At the DFT (PBEsol) level, phosphorus substituting for nitrogen (PN) (next to 6 Zr) in HfZr3N4 in P4/mmm, tetragonal (1 out of 16) shows a substitution energy of 3.44 eV.
According to hybrid DFT (HSE06), Pb substituting for Sb in AgSbS2 in Pnma (1 in 8) (remark: doubtful: it includes the strain energy of another functional's geometry) has a substitution energy of 0.50 eV.
According to DFT (r2SCAN), Si substituting for Al (next to 8 Al and 4 Ti) in TiMoAl6 in P4/mmm (1 in 24) has a substitution energy of 0.10 eV.
According to BLYP, rhodium substituting for copper (RhCu) in triclinic CuWO4 in P-1, triclinic (1 out of 4) (remark: not the ground state; doubtful: it includes the strain energy of another functional's geometry) has a substitution energy of -0.79 eV.
At the DFT (LDA) level, Rb substituting for Cs in CsLiCdTe2 in I-4m2 (1 in 9) (remark: doubtful: it includes the strain energy of another functional's geometry) shows a substitution energy of 0.28 eV.
At the PET-OMAD-S (machine-learned potential) level, magnesium substituting for scandium (MgSc) (site 2 of 3) in Sc5PtAu4 in P4/mmm, tetragonal (1 out of 20) shows a substitution energy of 0.32 eV.
At the DFT (r2SCAN) level, lead substituting for antimony (PbSb) in Y4SiSb2 in I-42d, tetragonal (1 out of 8) shows a substitution energy of 1.08 eV.
At the DFT (r2SCAN) level, Au substituting for Zn in Cu2ZnSnSe3Te in Cm (1 in 4) shows a substitution energy of 1.54 eV.
At the hybrid DFT (HSE06) level, vanadium substituting for niobium (site 2 of 2) in Ta2Nb2TiC5 in R3m, rhombohedral (1 out of 8) shows a substitution energy of 0.71 eV.
According to vdW-DF2, Bi substituting for Sn in Cu10Sn3 in P63/m (1 in 6) (remark: doubtful: it includes the strain energy of another functional's geometry) has a substitution energy of 0.55 eV.
According to hybrid DFT (HSE06), indium substituting for silver (InAg) (next to 2 Ag and 11 Co) in Co5NiAg2 in Cm, monoclinic (1 out of 6) (remark: doubtful: it includes the strain energy of another functional's geometry) has a substitution energy of -0.87 eV.
At the PET-OMat-S (machine-learned potential) level, thallium substituting for aluminum (TlAl) in 2H-CuAlO2 (1 out of 18) shows a substitution energy of 7.90 eV.